NaLiNi(PO4)F (P21/c), at 600 K / r²SCAN+U / ω at 50% κ_ph accumulation: 64 cm⁻¹ / ω at 90% κ_ph accumulation: 293 cm⁻¹